Simulation summary

According to r2SCAN ΔSCF on r2SCAN+rVV10 geometries, an N atom (in C6H18HfN3; bonded to 2 C and Hf; accepting an H bond from N; one of 3 alike) of the adsorbed product of the step N-H* + HfCp(NMe2)3 → N-Hf(NMe2)3* + CpH on β-Si3N4(0001) with 6.0 NH2 and 6.0 NH per nm² (coverage 0.67 per nm²) (remark: not checked against measurements; the product may have lower forms) has a N 1s binding-energy shift relative to gas-phase HfCp(NMe2)3 (N bonded to 2 C and Hf), averaged over 3 atoms of this kind of -1.54 eV, an initial-state component of the N 1s core-level shift (CLS) with respect to N bonded to 2 C and Hf in the free HfCp(NMe2)3 molecule, averaged over the 3 such atoms of -0.78 eV and a relaxation contribution to the N 1s BE shift relative to N bonded to 2 C and Hf in the free HfCp(NMe2)3 molecule, a mean over 3 such atoms of -0.76 eV.

According to DFT (PBEsol), antipolar orthorhombic (Pbca) ZrO$_{2}$ doped with 12.5 cat.% Sc, charge-compensated by oxygen vacancies on 3.12% of the O sites (epitaxially strained to the (111) plane of the polar phase at 0% biaxial strain, in its own lowest-energy orientation, single Zr$_{28}$Sc$_{4}$O$_{62}$ SQS) (remark: not checked against measurements) has a pseudocubic short-axis length of 5.026 Å, a middle pseudocubic lattice parameter of 5.096 Å and a largest pseudocubic lattice parameter of 5.218 Å.

According to HSE06 hybrid DFT, the $\mathrm{Au_{Si}}$ defect in 4H-SiC (4H polytype, charge +1, spin 1, on the hexagonal site of Si, about Cs symmetry, nucleus: C with 4 Si at 1.88 to 1.89 Å, 2.92 Å from the atom with the most spin) (remark: the ground state is unsure) has an isotropic ¹³C hyperfine coupling constant of 6.08 MHz, a dipolar ¹³C hyperfine coupling constant T (A∥ = a$_{iso}$ + 2T) of 1.81 MHz, an atomic spin population (Voronoi partitioning) of 0.032 electrons, an atomic s spin population ρ$_{s}$ (PAW sphere) of 0.002 electrons and a p-orbital spin population in the atom's PAW sphere of 0.018 electrons.

At the r2SCAN+rVV10 level, rock salt ZnO with Li on 4.17% of the cation sites and compensating vacancies on 2.08% of the O sites (stress-free, one quasi-random Zn46Li2O47 cell) (remark: not checked against measurements) shows a cell parameter a of 4.249 Å.